First-principles data

1. ZnSiN2 (R3m, no. 160), (0001)-plane biaxial strain: -1.2%: GGA-PBEsol calculated electronic band gap 0.8 eV
2. In2AlAs2Sb (Imm2, no. 44): r²SCAN (remark: doubtful: it includes the strain energy of another functional's geometry) ΔE_f -0.4 eV per atom